ZnBeTe2 (P-4m2), holes by HSE06+SOC -> peak thermoelectric power factor per relaxation time at room temperature for a thermopower magnitude of 100 μV/K or more 5.1 ×10¹⁰ W/(m K² s)
SnHfO4 (Cmmm), conduction-band electrons by r2SCAN+SOC -> maximum PF/τ at room temperature 2.5 ×10¹⁰ W/(m K² s), maximum PF/τ at 600 K 6.9 ×10¹⁰ W/(m K² s), maximum PF/τ at 900 K 12 ×10¹⁰ W/(m K² s)